Computed values

Task: estimate the PBEsol ΔSCF on r²SCAN geometries result for the Cl–Zn complex (Cl_{O}–Zn_{Ga}) in monoclinic gallium(III) oxide (charge 0, on the O site with 3 Ga at 1.84 to 1.94 Å and the Ga site with 4 O at 1.84 to 1.87 Å, atom: O with 2 Ga at 1.81 to 1.87 Å and 1 Zn at 1.86 Å, 1.9 Å from the defect) (remark: such values missed their lab check).
Answer: O 1s core-level shift relative to the same site in the perfect crystal -0.51 eV and O 1s binding energy minus its site-averaged value in the defect-free lattice -0.40 eV

Task: estimate the r²SCAN+rVV10 result for one Zn atom adsorbed on two epitaxial Zn monolayers constrained to the in-plane lattice of their Cu(100) substrate (remark: probably depends on the cell's size; the added element's arrangement is assumed).
Answer: closest Zn separation at the diffusion saddle point (lowest-barrier hop) 2.42 Å, hTS of the easiest hop (zero at the clean surface's outermost atom) 1.25 Å, Bader partial charge at the lowest-barrier hop's transition state 0.02 e and absolute Hirshfeld spin moment of the adatom at the saddle point of the easiest hop 0.00 μB

Q: What does PBEsol on HSE06 geometries give for the Sn–Te complex (Sn_{Si}–Te_{Si}) in Si (silicon) (charge +1, spin 1/2, about C3v symmetry, nucleus: Si with 4 Si at 2.35 to 2.36 Å, 3.62 Å from the atom with the most spin, mean of 6 alike) (remark: probably depends on the cell's size; the isotropic part lacks core polarization)?
A: The A_iso(²⁹Si) is -7.74 MHz and the axial spin-dipolar term b of the ²⁹Si A-tensor (A∥ = a_iso + 2b) is -0.34 MHz.

Task: estimate the r²SCAN+rVV10 result for a neutral Y atom on Al's site in AlN(0001) covered with H (H on three top atoms in four, 1.00 nm² cell) (remark: includes a rearrangement of the surface; its k-points omit Γ, so the gap may be too wide).
Answer: highest occupied level of the slab (with Y in the third atomic layer, relative to vacuum) -7.91 eV, lowest unoccupied level of the slab (with Y in the third atomic layer, relative to vacuum) -4.09 eV, highest occupied level of the slab (with Y in the fifth atomic layer, relative to vacuum) -8.08 eV and lowest unoccupied level of the slab (with Y in the fifth atomic layer, relative to vacuum) -4.27 eV

Q: What does HSE give for the Si–Zn complex (Si_{Al}–Zn_{Al}) in AlN (aluminum nitride) (in its lowest form at each charge) (remark: not checked against measurements)?
A: The change in defect formation energy at -1.5% volumetric strain under hydrostatic deformation, charge state 0 is 4 meV, the change in defect formation energy at +1.5% volumetric strain under hydrostatic deformation, charge state 0 is -5 meV, the formation energy at -2% (001) biaxial strain relative to the unstrained crystal, q = 0 is -20 meV, the formation energy at +2% (001) biaxial strain relative to the unstrained crystal, q = 0 is 5 meV, the change in defect formation energy at -1% strain under uniaxial stress along [100] for charge state 0, most favorable orientation is -7 meV and the change in defect formation energy at +1% strain under uniaxial stress along [100] for charge state 0, most favorable orientation is -6 meV.

Task: estimate the harmonic transition-state theory on r²SCAN+rVV10//rev-vdW-DF2 result for the dissociation of adsorbed CH3CH2I into adsorbed CH2CH2I and H on Cl-precovered Ir(111) (7.8 Cl atoms per nm²) (1.03 nm² cell) (remark: the same calculation in rev-vdW-DF2 missed its lab check on clean surfaces' barriers; the barrier may be too high, as the path starts above the reactants' lowest state; the layer rearranges into a higher form than its reference, and a lower one may exist; the search may have missed a lower arrangement of the layer).
Answer: log10 of the forward rate constant in s⁻¹ at 200 °C -0.2, log10 of the forward rate constant in s⁻¹ at 300 °C 2.0, log10 of the forward rate constant in s⁻¹ at 400 °C 3.5, log₁₀(k_−1/s⁻¹), reverse step, per site with θ = 1 for each reacting adsorbate, T = 300 °C 11.8 and log10(reaction probability per collision from the gas) at 300 °C, site blocking by the layer ignored -10.1

Task: estimate the rev-vdW-DF2 result for an ordered monolayer of the amine C10H6F17N (R-NH2 → RNH2*, R = 1H,1H,2H,2H-perfluorodecyl) on clean rhenium (0001) surface (3.81 molecules per nm², 1 per cell) (remark: not checked against measurements).
Answer: reaction energy per molecule relative to the uncoated surface and gas-phase molecules (negative = favorable) -1.69 eV, areal reaction energy ΔE/A (uncoated surface and gas as reference, ΔE < 0 favorable) -6.4 eV/nm² and work function of the surface without the monolayer 5.28 eV

Task: estimate the r²SCAN+rVV10 result for the reaction SiH3(g) + Cl* → SiH3Cl(g) (abstraction by a radical) at a surface Sn atom next to Ge on Cl-terminated Ge(001)-(2×1) (2.56 nm² cell) (remark: this method missed its lab check on barriers; no saddle was found).
Answer: barrier height with respect to the start of the path 0.00 eV and overall energy barrier including desorption (largest rise from any state to a later one) 0.29 eV

Q: What does rev-vdW-DF2 give for the band of the symmetric C-H stretch of CH2 bonded to C and Ru (2 modes per cell) at the reacting site after the step Ru(dmbd)(CO)3 → Ru(dmbd)(CO)2* + CO (dmbd = 2,3-dimethylbutadiene) on hydroxylated α-Al2O3(0001), with 15.3 bridging OH per nm² (1.4 nm² cell) (remark: such values missed their lab check in r2SCAN+rVV10; the product may have lower forms)?
A: The mean harmonic wavenumber weighted by IR intensity is 2991 cm⁻¹.

Q: What does rev-vdW-DF2//r²SCAN+rVV10 give for the reaction O-H* + InMe2(dmp) → O-InMe(dmp)* + CH4 (first ligand exchange; dmp = 3-dimethylaminopropyl) on hydroxylated bixbyite In2O3(111), with 3.4 bridging OH per nm² (1.78 nm² cell) (remark: not checked against measurements)?
A: The reaction energy ΔE, separated reactants → separated products is -1.54 eV, the reaction energy from separated reactants to separated products, best site found is -1.82 eV, the E_rxn with the gaseous product still adsorbed, relative to the separated reactants is -1.74 eV and the desorption energy E_des (gaseous product) is 0.20 eV.

Task: estimate the optB88-vdW//rev-vdW-DF2 result for the reaction SiHCl3* → SiHCl2* + Cl* on Si-terminated Mo3Si(110) precovered with 3.7 N(CH3)2 per nm² (1.35 nm² cell) (remark: the same calculation in rev-vdW-DF2 missed its lab check on clean surfaces' barriers; the layer rearranges into a higher form than its reference, and a lower one may exist; the barrier may be too high, as the path starts above the reactants' lowest state; the search may have missed a lower arrangement of the layer; a lower path may have been missed; DFT didn't follow the whole path).
Answer: transition-state energy relative to the separately adsorbed products 2.03 eV

Task: estimate the DD-r²SCAN result for the N–H complex (N_{Te}–H_{i}) in ZnTe (zinc telluride) (in its lowest form at each charge) (remark: not checked against measurements).
Answer: P_min (q = 0), lowest principal value of the elastic dipole tensor Pij (P > 0 for expansion) -9.4 eV, P2 (q = 0), elastic dipole tensor eigenvalue with P1 ≤ P2 ≤ P3 (positive for expansion) -9.4 eV and largest principal value of the elastic dipole tensor in charge state 0 (positive for lattice expansion) -2.2 eV